Simulation summary

Crystal  Symmetry  System  Theory  Calculated band gap [eV]
Sr5AgZn4  P4/mmm  (101) surface, 11.2 Å film  optPBE-vdW  0.00